Calculated properties

[r2SCAN+rVV10] Bi₄Sn₂Ti₁₂KSb₈ in Pmm2, #25: bulk modulus B = 46 GPa
[r²SCAN] NiZnNa₂O₄ in P2/m, #10: shear elastic modulus = 70 GPa, elastic modulus (E) = 178 GPa